Crystal & Space group & System & Method & Remark & Work function [eV] \\
\hline
V$_{5}$CoPt$_{4}$ & P4/mmm & (110) surface plane, 7.5 Å thick layer & vdW-DF3-opt2 & - & 5.01 \\
Fe$_{4}$Pt$_{2}$Pd$_{2}$Ni & C2/m & (100) surface plane, 21.5 Å thick layer & r2SCAN & - & 4.43 \\
Nb$_{4}$V$_{2}$C$_{3}$ & P31m & (10$\bar{1}$0) surface plane, 13.7 Å thick layer & HSE06 & - & 3.32 \\
Ni2AuCu & P4mm & (110) surface, 5.7 Å film & WC & - & 4.86 \\
ScHfP$_{2}$ & R$\bar{3}$m & (11$\bar{2}$0) surface plane, 12.9 Å thick layer & optB86b-vdW & - & 4.08 \\
HfZr$_{3}$Pd$_{2}$ & P4mm & (110) surface plane, 9.3 Å thick layer & PBEsol & - & 3.85 \\
Co$_{2}$PdNi$_{2}$ & - & (10$\bar{1}$1) thin film, about 9 Å thick, orientation given in the ordered crystal's axes, with platinum in place of the outermost palladium & PBEsol & - & 4.96 \\
CaNbRh2 & P4/mmm & (110) surface, 11.1 Å film & rev-vdW-DF2 & - & 3.69 \\
LaCrAs$_{2}$ & R$\bar{3}$m & (11$\bar{2}$0) surface plane, 4.0 Å thick layer & r2SCAN+rVV10 & - & 3.63 \\
ZrRhCuIn & F$\bar{4}$3m & (110) surface plane, 11.3 Å thick layer & HSE06 & - & 3.99 \\
SrRu$_{2}$GeAs & I4mm & (100) surface plane, 8.5 Å thick layer & HSE06 & - & 3.88 \\
HfNb2Mo8 & C2/m & (001) surface, 13.7 Å film & PBEsol & - & 3.85 \\
Pd$_{6}$NiIn$_{5}$ & Immm & (001) surface plane, 6.5 Å thick layer & r2SCAN+rVV10 & doubtful & 4.42 \\
Zr$_{2}$Pt$_{2}$Ga & C2/c & (100) surface plane, 13.3 Å thick layer & LDA & - & 3.69 \\
Sc$_{6}$RuGe$_{2}$ & P$\bar{6}$2m & (10$\bar{1}$0) surface plane, 18.7 Å thick layer & HSE06 & - & 2.88 \\
LaPtPdAl$_{2}$ & P4/nmm & (100) surface plane, 4.4 Å thick layer & HSE06 & - & 2.94 \\
Ag$_{3}$In & I4/mmm & (100) surface plane, 6.2 Å thick layer & r2SCAN & - & 4.20 \\
CuHfP2 & P4/nmm & (100) surface, 10.6 Å film & r2SCAN+SOC & - & 4.75 \\
ThCd$_{2}$ & P6/mmm & (10$\bar{1}$1) surface plane, 8.0 Å thick layer & mBEEF & - & 3.60 \\
Y$_{3}$NiIn$_{5}$ & - & (10$\bar{1}$0) thin film, about 13 Å thick, orientation given in the ordered crystal's axes, with gallium in place of the outermost indium & PBEsol & - & 3.57 \\
MgY$_{3}$Pd$_{2}$CuAl$_{2}$ & Amm2 & (110) surface plane, 3.8 Å thick layer & r2SCAN & - & 2.82 \\
Fe7Ni3 & - & (100) film, about 13 Å thick ({110} on the underlying cubic axes), with Ru for the outermost Fe & BLYP & - & 3.96 \\
Y$_{2}$PtAl & P4/mmm & (110) surface plane, 5.0 Å thick layer & PBEsol & - & 3.42 \\
Ba$_{2}$Au$_{2}$SnAs & P$\bar{6}$m2 & (11$\bar{2}$0) surface plane, 6.9 Å thick layer & PBEsol & - & 3.41 \\